crystal; space group; system; functional; remark; solute-vacancy binding energy (positive if they attract) [eV]
RuTi; No. 221; Cd diffusion by exchange with a vacancy, substituting for Ti, as a complex with a vacant Ti site; r²SCAN; "not checked against measurements; may not be converged with the cell's size"; -0.22
MoC; No. 187; Au diffusion by exchange with a vacancy, substituting for Mo, as a complex with a vacant Mo site; optB86b-vdW on r2SCAN geometries; not checked against measurements; 1.06
ZrSi2; No. 63; Au diffusion by exchange with a vacancy, Si-site substitution with a V_Si partner, c < a < b setting; optB86b-vdW on r2SCAN geometries; not checked against measurements; -0.20
VN; P-6m2; Ni migration by the vacancy mechanism, on V's site, paired with a vacancy of V; PBEsol on r2SCAN geometries; not checked against measurements; 0.30
RuSi; Pm-3m; Nb migration by the vacancy mechanism, on Ru's site, paired with a vacancy of Ru; PBEsol on r2SCAN geometries; "not checked against measurements; may not be converged with the cell's size"; -0.07
NbSi2; P6222; Fe migration by the vacancy mechanism, on Nb's site, paired with a vacancy of Nb; RPBE on r2SCAN geometries; not checked against measurements; 0.28
AuAl2; No. 225; Zr diffusion by exchange with a vacancy, substituting for Al, as a complex with a vacant Al site; PBEsol on r2SCAN geometries; not checked against measurements; 0.24
Ti2AlN; No. 194; Sb diffusion by exchange with a vacancy, substituting for Al, as a complex with a vacant Al site; RPBE on r2SCAN geometries; not checked against measurements; 0.40
ScAl; No. 221; Nb diffusion by exchange with a vacancy, substituting for Sc, as a complex with a vacant Sc site; PBEsol on r2SCAN geometries; not checked against measurements; 0.16
NbAl3; No. 139; Hf diffusion by exchange with a vacancy, substituting for Al, as a complex with a vacant Al site; optB86b-vdW on r2SCAN geometries; not checked against measurements; 0.19
Ru2Al3; No. 139; Be diffusion by exchange with a vacancy, substituting for Al, as a complex with a vacant Al site; PBEsol on r2SCAN geometries; not checked against measurements; -0.03
RhAl; No. 221; Ni diffusion by exchange with a vacancy, substituting for Al, as a complex with a vacant Al site; RPBE on r2SCAN geometries; not checked against measurements; -0.17